| Formula | Space group | System | Method | Remark | Result |
|---|---|---|---|---|---|
| In5GaAlP7 | R3m | +1.2% biaxial strain in the (0001) plane | PET-OMat-S (machine-learned potential) | - | strain-induced change in total energy 2.932 meV per atom; mean in-plane stress σ∥ (positive = tensile) 1.570 GPa |
| C6Cl2N2S4 | P21/c | at 2 GPa | HSE06+D3(BJ) | - | effective mass of electrons 1.11 m_e |
| Hf₂NbVN₄ | P1̄, triclinic | P1̄ atomic arrangement with 60% mixed pairs | HSEsol | - | electronic density of states near the Fermi level (within about 0.4 eV) 0.128 states/eV per atom |
| CoSc2O | R-3m | -1% uniaxial strain along [0001] | PBEsol | - | calculated band gap 0.00 eV |
| Cu3Se2 | R32 | +3.6% biaxial strain in the (0001) plane, other dimensions held | AM05 | - | electronic density of states near the Fermi level (within about 0.2 eV) 0.842 states/eV per atom |
| MgCd₃Zn₂Se₆ | P3m1, trigonal | - | PET-OMAD-S+D3(BJ) (machine-learned potential) | - | volume 25.0 Å^3/atom |
| SrNiCoSn2 | P4/nmm | +0.5% biaxial strain in the (001) plane | TM | - | calculated band gap 0.00 eV |
| V₂SSe₃ | Pmn2₁, orthorhombic | - | SCAN+rVV10 | doubtful: it includes the strain energy of another functional's geometry | formation energy per atom -0.87 eV per atom |
| Ge7Si2C | R3m | - | SOGGA | - | formation energy per atom 0.28 eV per atom |
| SbNi₂GaO₆ | R3, rhombohedral | - | PBEsol | without LO-TO splitting | ω_max(Γ) 632 cm⁻¹ |
| FeCo₃B₄ | Pm, monoclinic | -1.5% strain applied along the [010] axis | PET-OMat-S (machine-learned potential) | - | volume 7.8 Å^3/atom |
| CsZnP | P6̄m2, hexagonal | uniaxial [11̄00] strain of -2.4%, laterally clamped | r2SCAN+D3(BJ) | - | calculated band gap 0.89 eV |